Calculated properties

We ran GGA-PBEsol on the band of the Mo-Cl stretch of Cl bonded to Mo (one mode per cell) at the reacting site after the step MoO2Cl2 → MoO2Cl* + Cl* on clean Cu(111) (0.9 nm² cell) (remark: such values missed their lab check in r2SCAN+rVV10; the product may have lower forms) and found that its harmonic vibrational wavenumber ν̃ is 421 1/cm.

When the band of the C-C stretch of CH bonded to two C and Zr (mixed with the bend of CH bonded to two C and Zr; the higher in wavenumber of 2 such; 2 modes per cell) at the reacting site after the step O-SiMe3* + ZrCp(NMe2)3 → O-Zr(C5H5)(NMe2)2* + SiMe3(NMe2) (earlier: SiMe3(NMe2) binds at O-H and loses NMe2 as HNMe2) on alpha-cristobalite SiO2 (101) surface carrying 4.9 × 10¹⁴ single silanols/cm² (1.6 nm² cell) is calculated with rev-vdW-DF2 (remark: such values missed their lab check in r2SCAN+rVV10; the product may have lower forms), the harmonic freq. (intensity-weighted avg.) is 1363 1/cm.

We ran GGA-PBEsol on the band of the antisymmetric deformation of CH3 bonded to three Ru (4 modes per cell) at the reacting site before the step AlMe2* → AlMe* + Me* (earlier: AlMe3 monomer dissociates at its bond to Me) on clean Ru(0001) (1.0 nm² cell) (remark: such values missed their lab check in r2SCAN+rVV10; one Me had left the Al atom beforehand, which the equation doesn't show; other bonds also changed, which the equation doesn't show) and found that its harmonic freq. (intensity-weighted avg.) is 1218 1/cm.

When the band of the Si-H stretch of SiH bonded to three Si (one mode per cell) at the reacting site before the step H* + H* → H2(g) (at neighbouring atoms of two dimers in one row (Si-H and Sn-H)) on Si(001)(2×1)-H (2.4 nm² cell) is calculated with GGA-PBEsol, the harmonic vibrational wavenumber ν̃ is 2095 1/cm.

When the band of the rock of NH2 bonded to Si (the higher in wavenumber of 2 such; 2 modes per cell) at the reacting site after the step N-H* + MoCl5 → N-MoCl4* + HCl on β-Si3N4(0001) with NH2 and NH coverages of 6.0 and 6.0 nm⁻² (1.5 nm² cell) is calculated with r²SCAN+rVV10 (remark: such values missed their lab check in r2SCAN+rVV10; other bonds also changed, which the equation doesn't show; the product may have lower forms), the harmonic freq. (intensity-weighted avg.) is 911 1/cm and the harmonic frequency ω of the deuterated analog (D for H) is 746 1/cm.

We ran rev-vdW-DF2 on the band of the Ge-H stretch of GeH bonded to three Ge (one mode per cell) at the reacting site after the step GeH4(g) → GeH3* + H* (at the two atoms of one dimer (bare Ge and bare Ge)) on clean 2×1-reconstructed Ge(001) surface (2.6 nm² cell) (remark: the product may have lower forms) and found that its harmonic vibrational wavenumber ν̃ is 1939 1/cm.

When the N_i–S_C complex in 4H-SiC (4H polytype, charge -1, Cs symmetry, local vibrational mode: the only one) is calculated with PBEsol at r²SCAN's lattice, the ω_harm is 1005 1/cm.

We ran rev-vdW-DF2 on the band of the O-H stretch of weakly hydrogen-bonded OH bonded to Al (one mode per cell) at the reacting site after the step O-H* + HfCl4 → O-HfCl3* + HCl on surface-hydroxylated α-Al2O3(1-102) with both non-bridging (4.1 nm⁻²) and bridging (4.1 nm⁻²) OH (1.2 nm² cell) (remark: such values missed their lab check in r2SCAN+rVV10; the product may have lower forms) and found that its harmonic vibrational wavenumber ν̃ is 3709 1/cm.

We ran RPBE at r²SCAN's lattice on the N_i–N_i complex in wurtzite GaN (charge +1, C1 symmetry, local vibrational mode: the highest of 7, shared by the defect's N and N) and found that its ω_harm is 1214 1/cm.

We ran r²SCAN on the Sc_Al–B_Al complex in wurtzite AlN (space group P63mc, No. 186) (charge 0, C1 symmetry, local vibrational mode: the 2nd highest of 2, mostly of atoms other than the defect's B, in a phonon gap) (remark: its lab check passed, but had no case like this) and found that its ω_harm is 600 1/cm and its harmonic local-mode frequency with boron-10 substituted for the defect's boron-11 atom is 601 1/cm.

When the band of the bend of CH bonded to two C and two Mo (mixed with the C-C stretch of CH bonded to two C and two Mo; C-C stretch of CH bonded to two C and Mo; the 2nd highest in wavenumber of 7 such; one mode per cell) at the reacting site before the step C5H5* → C5H4* + H* (earlier: Cp is adsorbed alone) on clean Mo(110) (1.1 nm² cell) is calculated with rev-vdW-DF2 (remark: such values missed their lab check in r2SCAN+rVV10), the harmonic vibrational wavenumber ν̃ is 1255 1/cm.

We ran PBEsol at r²SCAN's lattice on interstitial H next to interstitial H in CaF2 (space group Fm-3m) (charge 0, D3d symmetry, local vibrational mode: the 3rd highest of 3, mainly a rattling of the whole H2 molecule) and found that its ω_harm is 574 1/cm.

We ran GGA-PBEsol on the band of the bend of OH bonded to two La (mixed with the bend of OH bonded to three La; the 3rd highest in wavenumber of 3 such; one mode per cell) at the reacting site before the step O-H* + HfCl4 → O-HfCl3* + HCl on hydroxylated hexagonal La2O3(0001) at a coverage of 10.0 OH per nm² (1.2 nm² cell) (remark: such values missed their lab check in r2SCAN+rVV10; one of several forms of this termination) and found that its harmonic vibrational wavenumber ν̃ is 482 1/cm.

We ran GGA-PBEsol on the band of the bend of CH bonded to two C and Ir (the 5th highest in wavenumber of 5 such; 3 modes per cell) at the reacting site before the step C5H5* + H* → CpH (earlier: CpH dissociates at a bond to H) on clean Ir(111) (1.0 nm² cell) (remark: such values missed their lab check in r2SCAN+rVV10) and found that its harmonic freq. (intensity-weighted avg.) is 806 1/cm.

When Si on Ga's site next to a vacancy of Ga in zinc-blende GaAs (space group F-43m) (charge 0, Cs symmetry, local vibrational mode: the 2nd highest of 3) is calculated with PBEsol at r²SCAN's lattice (remark: the ground state's spin is unsure), the harmonic wavenumber for a supercell of 64 lattice sites with single-k-point sampling is 355 1/cm.

We ran rev-vdW-DF2 on the band of the antisymmetric N-C stretch of CH3 bonded to N (3 modes per cell) at the reacting site after the step O-H* + Hf(NMe2)4 → O-Hf(NMe2)3* + HNMe2 on Si0.5Ge0.5(100), with OH on each dimer's Si and H on its Ge, on alternate sides of the row (1.2 nm² cell) (remark: one random arrangement of the alloy; the product may have lower forms) and found that its harmonic freq. (intensity-weighted avg.) is 1157 1/cm.